Q: What does PBEsol give for the (110) surface of TiTaNiAu in P4mm (6.7 Å film)?
A: The calculated energy band gap is 0.00 eV.

Q: What does PBEsol give for the (11-20) face of Cr3N in P6322, no. 182 (6.9 Å thick)?
A: The calculated energy band gap is 0.00 eV.

Task: estimate the r2SCAN result for Si incorporated on the Sb sublattice (next to 4 Sb and 6 Zr) in Zr3Sb4 in I4/mmm, no. 139 (12.5% Si doping).
Answer: a 3.819 Å, lattice parameter c 22.08 Å, ⟨d_NN⟩ (dopant site, 10-fold coordination) 3.149 Å and relative change in volume per atom -3.499 %

Q: What does r2SCAN give for the (0 1 0) face of ordered Hg0.2Zn0.8S0.4Te0.6 in Cm, no. 8 (8.3 Å thick)?
A: The VBM depth below vacuum is 5.61 eV.

Q: What does HSE06 give for Mg substituting for Fe in MnFe2Si in Fm-3m (1 in 16)?
A: The near-Fermi-level density of states (DOS, window half-width ≈ 0.4 eV) is 0.447 states/eV per atom, the spin polarization P close to the Fermi level is -35.10 %, the net spin magnetisation per cell is 58.12 μ_B and the maximum site-projected spin moment is 3.113 μ_B.

Task: estimate the r2SCAN+SOC result for the (0 0 1) face of ordered Ta0.5Nb0.5C in I41/amd, no. 141 (6.7 Å thick).
Answer: near-Fermi-level density of states (DOS, window half-width ≈ 0.2 eV) 0.340 states/eV per atom

Task: estimate the HSE06 result for the (10-10) face of Zn3Cu2Au3 in P-62m, no. 189 (18.1 Å thick).
Answer: near-Fermi-level density of states (DOS, window half-width ≈ 0.2 eV) 0.257 states/eV per atom

Q: What does HSE06 give for Al5Ag in P-3m1, no. 164?
A: The near-Fermi-level density of states (DOS, window half-width ≈ 0.2 eV) is 0.359 states/eV per atom.

Q: What does PBEsol give for a neutral N vacancy (3-fold site) in Fe2Sr2LiN3 in C2/c, no. 15 (32 atoms per supercell, pure elements as reference)?
A: The formation energy is 2.69 eV.

Task: estimate the PBEsol result for a (111) thin film of PtFr2I6 (slab thickness of about 13 Å, indexed in the ordered cell, Fr atoms nearest the surface replaced with Rb).
Answer: mean nearest-neighbour distance 2.940 Å, separation of the outermost nuclei along the surface normal 9.653 Å and nearest-neighbor distance between a substituted site and the rest of the film 3.724 Å

Task: estimate the r2SCAN result for a neutral Ga vacancy (site 1 of 3) in ordered Ga0.75Al0.25P0.5Sb0.5 in Pm, no. 6 (supercell of 32 atoms).
Answer: mean radial displacement of the defect's first coordination shell (positive outward) -0.288 Å and largest atomic shift in the host crystal 0.416 Å

Task: estimate the r2SCAN result for the (1 1 0) face of AlIr2W in P4/mmm, no. 123 (8.0 Å thick).
Answer: surface energy 3.07 J m-2